Bi11Sb (Cm) by r²SCAN+rVV10 (remark: metallic, and in good metals electrons carry most of the heat) → bulk-to-shear modulus ratio 2.07, longitudinal wave velocity 2.45 km/s, transverse elastic wave velocity v_t 1.33 km/s, Debye velocity 1.48 km/s, characteristic Debye temperature Θ 135 K, lower limit of lattice thermal conductivity 0.26 W/(m·K)
HfFe4Ni15 (P4/mmm) by r²SCAN (remark: metallic, and in good metals electrons carry most of the heat) → bulk-to-shear modulus ratio 2.02, longitudinal wave velocity 6.03 km/s, transverse elastic wave velocity v_t 3.29 km/s, Debye velocity 3.67 km/s, characteristic Debye temperature Θ 488 K, lower limit of lattice thermal conductivity 1.4 W/(m·K)